Formula  Symmetry  Method  Result
NaCu₂O₂  Pnma, #62  r2SCAN meta-GGA  energy above hull 0.0 meV/atom; cohesive energy 3.91 eV/atom; density 5.11 g/cm³
ScTi₂Pd₈  C2/m, #12  r2SCAN meta-GGA  states at the Fermi level per eV per atom of its element (Sc 3d) 0.53; states at the Fermi level per eV per atom of its element (Ti 3d) 1.15; states at the Fermi level per eV per atom of its element (Pd 4d) 0.21